Computed values

At the DFT (PBEsol) level, N$_{3}$Nb$_{5}$V (Cm) shows an electron-phonon resistivity at 300 K of 29.3 micro-ohm cm. At the DFT (r2SCAN) level, CaCuNiSi (P$\bar{6}$m2) shows an electron-phonon resistivity at 300 K of 10.5 micro-ohm cm. At the DFT (PBEsol) level, CuTa$_{5}$ (Cmmm) shows an electron-phonon resistivity at 300 K of 37.6 micro-ohm cm. At the DFT (r2SCAN) level, CaScS2 (P63/mmc) shows an electron-phonon resistivity at 300 K of 30.1 micro-ohm cm. At the DFT (PBEsol) level, CaP$_{2}$Zr (R$\bar{3}$m) shows an electron-phonon resistivity at 300 K of 27.3 micro-ohm cm. At the DFT (r2SCAN) level, AsNiRh (F$\bar{4}$3m) shows an electron-phonon resistivity at 300 K of 13.9 micro-ohm cm. Measurements on unstrained C2GeTi3 (312 MAX phase, P63/mmc) find a resistivity of 28 μΩ cm (300 K). At the DFT (PBEsol) level, 312 MAX phase C$_{2}$GeTi$_{3}$ (+1.6% (0001) biaxial strain, out-of-plane dimension fixed) shows an electron-phonon resistivity at 300 K of 16.7 micro-ohm cm. According to DFT (r2SCAN), MoP$_{3}$ReTa (Cm) has an electron-phonon resistivity at 300 K of 19.7 micro-ohm cm. At the DFT (PBEsol) level, AgSr$_{2}$Zn (Fm$\bar{3}$m) shows an electron-phonon resistivity at 300 K of 20.8 micro-ohm cm. At the DFT (r2SCAN) level, GaRhSr$_{2}$ (R3m) shows an electron-phonon resistivity at 300 K of 21.7 micro-ohm cm. According to DFT (PBEsol), AgAu$_{2}$Zn (P4/mmm) has an electron-phonon resistivity at 300 K of 4.8 micro-ohm cm. At the DFT (r2SCAN) level, MgTi2Rh3 (P4/mmm) shows an electron-phonon resistivity at 300 K of 52.8 micro-ohm cm. At the DFT (r2SCAN) level, C$_{2}$InSbV$_{4}$ (P$\bar{6}$m2) shows an electron-phonon resistivity at 300 K of 51.8 micro-ohm cm. According to DFT (PBEsol), CaCuO2 (P4/mmm) (+0.8% biaxial strain in the (110) plane) has an electron-phonon resistivity at 300 K of 6.7 micro-ohm cm. When unstrained NiSi2 (Fm-3m) is measured, the resistivity is 50 μΩ cm. According to DFT (PBEsol), NiSi2 (Fm-3m) (-1.5% biaxial strain in the (110) plane) has an electron-phonon resistivity at 300 K of 10.9 micro-ohm cm. According to DFT (PBEsol), ordered ScSe$_{0.5}$S$_{0.5}$ (P6$_{3}$/mmc) has an electron-phonon resistivity at 300 K of 34.1 micro-ohm cm. According to DFT (r2SCAN), W2IrNi (Pmmm) has an electron-phonon resistivity at 300 K of 15.7 micro-ohm cm. According to DFT (PBEsol), Ta$_{3}$W (Cmmm) has an electron-phonon resistivity at 300 K of 12.1 micro-ohm cm. At the DFT (PBEsol) level, Sr2Ag3 (Immm) (on the lattice of Sr2Pd3) shows an electron-phonon resistivity at 300 K of 19.7 micro-ohm cm. According to DFT (PBEsol), CHf$_{2}$ (R$\bar{3}$m) has an electron-phonon resistivity at 300 K of 23.6 micro-ohm cm. At the DFT (PBEsol) level, Ca$_{2}$PtZn (Amm2) shows an electron-phonon resistivity at 300 K of 15.8 micro-ohm cm. According to DFT (PBEsol), AuCuPt$_{4}$ (P4/mmm) has an electron-phonon resistivity at 300 K of 11.9 micro-ohm cm. According to DFT (r2SCAN), WMoPt2 (Pmm2) has an electron-phonon resistivity at 300 K of 17.9 micro-ohm cm. According to DFT (r2SCAN), C$_{3}$Ta$_{4}$V$_{2}$ (P3m1) has an electron-phonon resistivity at 300 K of 24.8 micro-ohm cm.